Computed values

Formula; Space group; Method; Shortest bond length from Br to its first coordination sphere [Å]; Longest Br bond length in the first coordination shell [Å]
Bi7Br3; C2/m; GGA-PBEsol; 2.864; 3.307
Th2N2BrCl; #11; r²SCAN; 3.302; 4.209
Ru2PS2Br; #4; DFT-LDA; 2.463; 2.655
Ag5Cl4Br; #12; GGA-PBEsol; 2.783; 2.811
CuAsBr4; #12; PBE+D3(BJ); 2.598; 2.833